Crystal & Symmetry & Method & Bulk modulus [GPa] \\
\hline
Ti$_2$CaO$_4$ & Cmcm & r2SCAN meta-GGA & 195 \\
TiTaVCo3Sn2Bi & Cm & DFT (PBEsol) & 158 \\
Ta2NbN3 & P-62m & r2SCAN meta-GGA & 323 \\
Al$_3$Co$_3$La & P4/nmm & r2SCAN meta-GGA & 69 \\
lanthanum monoxide & P$\bar{3}$m1 & r²SCAN+rVV10 & 57 \\
Tc$_3$ReTl$_2$O$_{16}$ & P$\bar{1}$ & r²SCAN+rVV10 & 20 \\
Ga$_2$W$_{10}$C$_9$ & P$\bar{6}$m2 & r2SCAN meta-GGA & 327 \\
CoTe3 & Im-3 & r²SCAN+rVV10 & 59 \\
AlMg$_2$CuS$_4$ & Pmn2$_1$ & r2SCAN meta-GGA & 70 \\
AlCa$_3$NaAs$_2$Se$_2$ & P2$_1$/c & r²SCAN+rVV10 & 51 \\
CsB$_4$C$_2$N$_3$ & C2/c & r2SCAN meta-GGA & 86 \\
Ti$_8$Rb$_3$O$_8$N$_4$ & P2$_1$/m & r2SCAN meta-GGA & 141 \\
Zn$_7$CdSe$_8$ & F$\bar{4}$3m & r2SCAN meta-GGA & 63 \\
Na2Y14IrO14I14Br5 & P-1 & r2SCAN meta-GGA & 32 \\
Ti$_{12}$Zn$_5$MgO$_{30}$ & P1 & r2SCAN meta-GGA & 183 \\
ZrSrB$_2$S$_6$ & R$\bar{3}$ & r2SCAN meta-GGA & 55 \\